Computed values

crystal  theory  remark  log₁₀ of the forward rate constant kf (s⁻¹) at 200 °C  log₁₀ of the forward rate constant kf (s⁻¹) at 300 °C  log₁₀ of the forward rate constant kf (s⁻¹) at 400 °C  base-10 logarithm of the per-site reverse rate constant in s⁻¹ at 300 °C and unit coverages  log₁₀ of the surface reaction probability per collision from the gas phase at 300 °C
the reaction CH3I* → CH3* + I* on Si-terminated IrSi(011) (axes b < a < c)  harmonic transition-state theory on r²SCAN+rVV10//rev-vdW-DF2  the same calculation in rev-vdW-DF2 missed its lab check on barriers  7.6  8.4  9.0  -8.3  -0.9